Calculated properties

Formula & Case & Theory & Remark & Photon energy of vertical emission on hole capture at charge +3, if radiative [eV] & Vertical absorption energy for exciting a valence band electron to the defect at charge +4 [eV] \\
\hline
m-hafnium oxide & C_O, on the O site with 3 Hf neighbours at a mean 2.08 Å, net spin 0 μB at charge +4 and 1 μB at charge +3, in a metastable form at charge +3 & HSE06 & it has rearranged away from the named sites; the host also self-traps holes; such energies were too low in their lab check & 1.46 & 4.12 \\